## AlIn<sub>2</sub>N<sub>2</sub>As (100) surface (Imm2), 3.7 Å thick film
HSE06 results
remark: doubtful: it includes the strain energy of another functional's geometry
surface energy: 0.58 J/m2

## AlPt<sub>4</sub>Sc<sub>2</sub>Si<sub>3</sub> (P-4m2), In incorporated on the Si sublattice (In<sub>Si</sub>) (8-fold site), 1 out of 12
r²SCAN results
density of states within about 0.4 eV of the Fermi level: 0.524 states/eV per atom

## AsS2, neutral S vacancy (next to 2 As) in a sheet, 30-atom cell
vdW-DF-C09 results
remark: doubtful
electron affinity: 3.84 eV

## Mo<sub>6</sub>Nb<sub>2</sub>Ti (P-1)
LDA results
remark: doubtful: it includes the strain energy of another functional's geometry
energy of formation: -0.10 eV/atom

## Sn4S6SeTe (R3m)
r²SCAN results
lattice constant a: 7.658 Å
lattice constant c: 18.03 Å

## Ti<sub>3</sub>Si<sub>2</sub> (P4/mbm), neutral Ti vacancy (V<sub>Ti</sub>) (6-fold site), 30-atom host supercell, Ti-rich regime
SevenNet-l3i5 (machine-learned potential) results
defect formation energy: 3.16 eV

## GaIn<sub>3</sub>Sb<sub>3</sub>As (Pm)
r²SCAN results
remark: doubtful: this method may have relaxed the cell to another structure than the given one
volume: 31.8 Å³/atom

## tetragonal B5N2P2As (No. 119), zinc substitutional on boron (next to 2 N), 1/25 substitution
rev-vdW-DF2 results
remark: doubtful: it includes the strain energy of another functional's geometry
substitution energy: 0.55 eV